DFT results

r2SCAN+rVV10 predicts that yttrium substituting for antimony in tetradymite-type Sb2SeTe2 (site fraction 1/14) (remark: doubtful: it includes the strain energy of another functional's geometry) has a substitution energy E_sub of -4.2 eV. DFT-r2SCAN gives Rh substituting for Ta in M-type GdTaO4 (C2/c) (1 in 4) (remark: doubtful: it includes the strain energy of another functional's geometry) a substitution energy E_sub of 9.7 eV. r2SCAN+rVV10 gives Cu substituting for Pd in SrMgPdAg (R3m) (1 in 8) a substitution energy E_sub of 1.2 eV. DFT-r2SCAN predicts that gallium substituting for zinc in Mg3Pt3Zn2 (P63/mcm) (site fraction 1/8) (remark: doubtful) has a substitution energy E_sub of -0.1 eV. r2SCAN+SOC gives copper substituting for silver in Ag2GeHgSe3Te (Cm) (site fraction 1/8) (remark: doubtful: it includes the strain energy of another functional's geometry) a substitution energy E_sub of -0.1 eV. SCAN+rVV10 gives mercury substituting for gold in AuPdZr2 (P4/mmm) (site fraction 1/8) (remark: doubtful: it includes the strain energy of another functional's geometry) a substitution energy E_sub of 0.8 eV. DFT-PBEsol predicts that Ge substituting for Sn in Mg3RuPd2Sn3 (P-62m) (1 in 9) has a substitution energy E_sub of 0.0 eV. PET-OMat-S (machine-learned potential) predicts that Cu substituting for Sn in NiAs-type PtSn (P63/mmc) (1 in 16) has a substitution energy E_sub of 1.4 eV. DFT-PBEsol predicts that copper substituting for palladium (site 2 of 2) in Au12Pd3V (P4/mmm) (site fraction 1/6) has a substitution energy E_sub of 0.3 eV. DFT (LDA) predicts that Ge substituting for As in Ga4P3As (P2221) (1 in 4) (remark: doubtful: it includes the strain energy of another functional's geometry) has a substitution energy E_sub of 1.3 eV. MS0 predicts that copper substituting for titanium in K2NiF4-type strontium orthotitanate (site fraction 1/5) (remark: doubtful: it includes the strain energy of another functional's geometry) has a substitution energy E_sub of 9.6 eV. DFT-r2SCAN predicts that O substituting for S in Pd3In2S2 (R-3m) (1 in 8) has a substitution energy E_sub of 0.0 eV. r2SCAN+SOC predicts that copper substituting for magnesium in CMgTi3 (Pm-3m) (site fraction 1/7) (remark: doubtful: it includes the strain energy of another functional's geometry) has a substitution energy E_sub of -0.1 eV. DFT-PBEsol predicts that germanium substituting for silicon in Co4Mn3Si (I4/mmm) (site fraction 1/4) has a substitution energy E_sub of 0.8 eV. MS1 predicts that platinum substituting for palladium (12-fold site) in AuPd8Sn6 (R-3) (site fraction 1/16) (remark: doubtful: it includes the strain energy of another functional's geometry) has a substitution energy E_sub of 0.3 eV. r2SCAN+SOC predicts that silicon substituting for ruthenium in orthorhombic ruthenium diboride (site fraction 1/8) has a substitution energy E_sub of 3.1 eV. DFT-PBEsol gives silver substituting for lead (site 4 of 4) in Pb4S3Se2Sn (Imm2) (site fraction 1/12) a substitution energy E_sub of 1.3 eV. rVV10 predicts that niobium substituting for tungsten (next to 3 Se and 3 Te) in Se6TaTe2W3 (P-6m2) (site fraction 1/9) has a substitution energy E_sub of -1.0 eV. DFT-PBEsol gives Ag substituting for Pd (site 2 of 2) in BaPd3Ge (Imma) (1 in 18) a substitution energy E_sub of 0.7 eV. r2SCAN+SOC gives rhodium substituting for titanium in MoSi2-type PdTi2 (I4/mmm) (site fraction 1/18) (remark: doubtful: it includes the strain energy of another functional's geometry) a substitution energy E_sub of 0.0 eV. DFT-HSE06 predicts that strontium substituting for lanthanum (next to 4 Al and 4 Mg) in Al2La3Mg (P-3m1) (site fraction 1/18) (remark: doubtful: it includes the strain energy of another functional's geometry) has a substitution energy E_sub of 0.7 eV. r2SCAN-L predicts that antimony substituting for tungsten (site 1 of 3) in ordered W0.75Mo0.25S1.25Te0.75 (P3m1) (site fraction 1/9) (remark: doubtful: it includes the strain energy of another functional's geometry) has a substitution energy E_sub of 4.3 eV. DFT-PBEsol gives Sr substituting for Y in Y2ZrRh3 (P-3m1) (1 in 12) a substitution energy E_sub of 1.6 eV. BLYP predicts that Au substituting for Hf in rock-salt HfN (Fm-3m) (1 in 27) (remark: doubtful: it includes the strain energy of another functional's geometry) has a substitution energy E_sub of 5.7 eV.